Computed values

In2GaAlN4 [Pm], +2% uniaxial strain along [001]
functional: GFN1-xTB (tight binding)
volume: 15.0 Å³ per atom

ZrSnCaSrO6 [No. 216]
functional: GGA-PBE
volume: 14.0 Å³ per atom